r²SCAN gives substitutional Al on Ni sites at the NiAl(110)/O-terminated α-quartz SiO2(0001) coincidence interface (one antisite atom per 1.74 nm², 15:8 coincidence of surface cells, 30° rotation, SiO2 strained by 2.9% and 0.8%) (remark: not checked against measurements; an idealized interface, with no sites tried inside the SiO2; the partner has distorted; the conductor would break within itself first; the fracture surfaces are metastable; the bare oxygen-rich face may have a lower form) a free-surface segregation energy of an antisite atom from a substitutional site in bulk NiAl to the NiAl fracture surface (negative if bound) of -3.08 eV.
r²SCAN gives S replacing Ni at the coincidence heterointerface of NiAl(110) and the Si-terminated (111) face of 3C-SiC (area per solute 1.16 nm², supercell with 10:14 surface cells, rotation angle 10.9°, in-plane strains in SiC of 1.4% and -0.6%) (remark: not checked against measurements; an idealized interface, with no sites tried inside the SiC; includes a transfer of charge that parted faces wouldn't have) a bulk-to-surface segregation energy (substitutional in NiAl to the SiC fracture face, negative when the surface is preferred) of -4.16 eV.
r2SCAN+rVV10 predicts that S substituting for Al at the coincidence interface of NiAl(110) with two sheets of graphene (1 solute atom/1.04 nm², supercell matching 9:20 surface cells, rotation θ = 30°, ε(graphene) = 0.8%, -1.2%) (remark: not checked against measurements; an idealized interface, with no sites tried inside the graphene) has a bulk-to-free-surface segregation energy of a substitutional solute, bulk NiAl to NiAl fracture surface (negative ⇒ segregation favoured) of -2.06 eV.
r²SCAN gives S substituting for Ni at the coincidence interface of NiAl(110) with Ru(0001) (one solute atom per 0.93 nm², matched at 8:15 surface cells, rotated by 30°, Ru strained by -0.2% and -2.2%) (remark: not checked against measurements; an idealized interface, with no sites tried inside the Ru; the conductor would break within itself first) a free-surface segregation energy from a substitutional site in bulk NiAl (negative if bound) (solute on the Ru fracture surface) of -4.19 eV.
r²SCAN gives Cl substituting for Ni at the metastable form of the coincidence interface of NiAl(110) with N-terminated wurtzite AlN(000-1) (area per solute 0.93 nm², supercell with 8:11 surface cells, rotation angle 12.4°, in-plane strains in AlN of 3.7% and -2.7%) (remark: not checked against measurements; an idealized interface, with no sites tried inside the AlN; the clean interface may be only metastable; the conductor would break within itself first; the fracture surfaces are metastable) a bulk-to-free-surface segregation energy of a substitutional solute, bulk NiAl to NiAl fracture surface (negative ⇒ segregation favoured) of -6.50 eV.